Simulation summary

| formula | symmetry | functional | volume [Å³ per atom] |
|---|---|---|---|
| FeNi2Si3 | P-3m1 | DFT-r2SCAN | 10.8 |
| Ni₅Ta₁₁O₃₂ | Cmmm | DFT-r2SCAN | 11.3 |